Crystal & Theory & Specific interface energy γ$_{i}$ [J m⁻²] \\
\hline
cobalt distannide/diamond(110) Schottky junction & r²SCAN & 3.86 \\
PdSn/gallium arsenide (001) Schottky junction & r²SCAN & 0.94 \\
VNi$_{2}$/silicon(111) Schottky junction & r²SCAN & -0.27 \\
ScCu/AlGaAs$_{2}$(001) Schottky junction & r²SCAN & -0.48 \\
trichromium silicide/silicon(110) Schottky junction & r²SCAN & 1.76 \\
dititanium nitride/InGaAs$_{2}$(001) Schottky junction & r²SCAN & 0.27 \\
Ti$_{2}$AlC/aluminum nitride (10$\bar{1}$0) Schottky junction & r²SCAN & 0.71 \\
indium triphosphide/gallium arsenide (110) Schottky junction & r²SCAN & 0.78 \\
nickel disilicide/SiGe(001) Schottky junction & r²SCAN & 0.90 \\
NbNi3 on GaN(10-10) & r²SCAN & 1.03 \\
HfRh/O-terminated diamond(001) Schottky junction & r²SCAN & -5.04 \\
tantalum carbide/aluminum nitride (10$\bar{1}$0) Schottky junction & r²SCAN & 2.58 \\
nickel diarsenide/Cd$_{2}$SeTe(110) Schottky junction & r²SCAN & 0.98 \\
Y$_{5}$Si$_{3}$/silicon(001) Schottky junction, with interfacial Li & r²SCAN & 0.22 \\
VPt/silicon(001) Schottky junction & r²SCAN & 0.34 \\
TiC on β-Ga2O3(010) & r²SCAN & 0.95 \\
hafnium monosilicide/Cd$_{2}$SeTe(001) Schottky junction & r²SCAN & 0.69 \\
CuGa$_{2}$/c-BN(001) Schottky junction & r²SCAN & 4.17 \\
HfOs/AlGaN$_{2}$(0001) Schottky junction & r²SCAN & 1.68 \\
Y3Si5 on Si(111), with segregated As & r²SCAN & 0.13 \\
vanadium/germanium(001) Schottky junction & r²SCAN & 0.31 \\
Pd$_{2}$Ge/aluminum arsenide (110) Schottky junction & r²SCAN & 0.92 \\
nickel germanide/aluminum phosphide (110) Schottky junction & r²SCAN & 1.25 \\
VPd$_{3}$/O-terminated diamond(110) Schottky junction & r²SCAN & -1.19 \\